Calculated properties

LiLu$_2$Pt in Fm$\bar{3}$m by r2SCAN meta-GGA → energy above competing phases 28 meV/atom, states at Fermi level 0.82 per eV per atom
Li$_{11}$Rh$_7$Pd$_4$Ga$_{22}$ in C2/m by r2SCAN meta-GGA → energy above competing phases 3 meV/atom, states at Fermi level 0.34 per eV per atom
Th$_3$Pt$_4$Cu$_4$ in Immm by r2SCAN meta-GGA → energy above competing phases 46 meV/atom, states at Fermi level 0.51 per eV per atom
BaCa(NO$_3$)$_4$ in I$\bar{4}$ by r2SCAN meta-GGA → energy above competing phases 16 meV/atom
ZnInIO$_6$ in P4$_2$nm by r2SCAN+rVV10 → energy above competing phases -44 meV/atom
LiGaO2 in Pmc21 by r2SCAN+rVV10 → energy above competing phases 7 meV/atom
Ac$_3$In in Pm$\bar{3}$m by r2SCAN+rVV10 → energy above competing phases 52 meV/atom, states at Fermi level 1.57 per eV per atom
CsScO2 in P63/mmc by r2SCAN+rVV10 → energy above competing phases 77 meV/atom
Rb2CdBr6 in P21/c by r2SCAN+rVV10 → energy above competing phases 37 meV/atom
GaAlS$_3$ in P$\bar{3}$m1 by r2SCAN+D4 → energy above competing phases 26 meV/atom
Ba2PdPt2 in Cmce by r2SCAN meta-GGA → energy above competing phases -2 meV/atom, states at Fermi level 0.25 per eV per atom
AgCuO$_2$ in C2/m by r2SCAN meta-GGA → energy above competing phases 28 meV/atom, states at Fermi level 0.15 per eV per atom
SiNF in Pca2$_1$ by r2SCAN meta-GGA → energy above competing phases -28 meV/atom
TlBaOBr in C2/m by rev-vdW-DF2 → energy above competing phases 36 meV/atom
NaLiMoO$_4$ in P4$_1$22 by r2SCAN meta-GGA → energy above competing phases 21 meV/atom
Na$_4$BaO$_3$ in R$\bar{3}$ by r2SCAN meta-GGA → energy above competing phases 51 meV/atom
Pa$_2$C$_2$BrCl in P4mm by r2SCAN meta-GGA → energy above competing phases 30 meV/atom
ScPdSb in P4/nmm by r2SCAN+rVV10 → energy above competing phases 124 meV/atom, states at Fermi level 0.16 per eV per atom
LaOF in F$\bar{4}$3m by r2SCAN meta-GGA → energy above competing phases 49 meV/atom
CaLaSi in P6$_3$/mmc by r2SCAN meta-GGA → energy above competing phases 136 meV/atom, states at Fermi level 0.64 per eV per atom
BeNiF$_6$ in P$\bar{1}$ by r2SCAN+rVV10 → energy above competing phases 21 meV/atom
MgSnI$_4$ in P$\bar{3}$m1 by r2SCAN+rVV10 → energy above competing phases 14 meV/atom
GaAlSeS2 in P-3m1 by optB86b-vdW → energy above competing phases 40 meV/atom
TlBiCl6 in C2/m by vdW-DF3-opt2 → energy above competing phases 39 meV/atom
CsRbZnO$_2$ in Ima2 by r2SCAN meta-GGA → energy above competing phases 22 meV/atom
CsNi$_4$S$_4$ in R$\bar{3}$m by DFT (PBE) → energy above competing phases 31 meV/atom
KYF$_4$ in P4/mmm by r2SCAN meta-GGA → energy above competing phases 23 meV/atom
CaSiSe$_3$ in P2$_1$/c by r2SCAN+rVV10 → energy above competing phases 62 meV/atom
CaCeBi2O6 in P-1 by r2SCAN meta-GGA → energy above competing phases 69 meV/atom
Ti$_2$Nb$_2$CuZn in Pmma by r2SCAN meta-GGA → energy above competing phases 49 meV/atom, states at Fermi level 0.86 per eV per atom
Hf$_2$Tl$_3$C in P$\bar{3}$m1 by r2SCAN+rVV10 → energy above competing phases 118 meV/atom, states at Fermi level 0.29 per eV per atom
CaPtAl$_4$Si$_2$ in P$\bar{3}$m1 by r2SCAN meta-GGA → energy above competing phases 7 meV/atom, states at Fermi level 0.22 per eV per atom